| Compound | Symmetry | Theory | Permittivity at 633 nm (ε1) | Permittivity at 633 nm (ε2) |
|---|---|---|---|---|
| NiIrGa2 | P4/mmm | DFT (r2SCAN) | -1.2 | 12 |
| LaMg2Pd | Cmcm | DFT (r2SCAN) | -9.2 | 21 |
| La6P5Te | C2/m | r²SCAN+rVV10 | 9.4 | 7.4 |
| Y4RhTe2Se | P2/m | r²SCAN+rVV10 | 8.9 | 4.5 |
| Ca3Au2As | P-3m1 | DFT (r2SCAN) | 5.6 | 19 |
| YbBO2(OH) | P21/c | DFT (r2SCAN) | 2.4 | 2.3 |
| Sc2Ti4Si3N3 | C2/c | DFT (r2SCAN) | -0.56 | 17 |
| BaSr2AsN | P4/mmm | r²SCAN+rVV10 | 9.8 | 4.7 |
| La4CoSnBi | Cmcm | DFT (r2SCAN) | 6.4 | 16 |
| Nb4CTe5 | C2/m | DFT (r2SCAN) | 7.8 | 14 |
| BaRu2Ga2C | P4/mmm | DFT (r2SCAN) | 1.3 | 17 |
| Ca2MgPd2Ga5 | P4/mbm | DFT (r2SCAN) | -11 | 20 |
| Y2HfIr4Ge3 | P-4m2 | DFT (r2SCAN) | 7.3 | 15 |
| Sc7C5 | C2/m | DFT (r2SCAN) | 11 | 11 |
| Mg5Au2In2 | Cmce | DFT (r2SCAN) | -26 | 18 |
| Sc3Mg2Ru | Cmmm | DFT (r2SCAN) | -1.1 | 21 |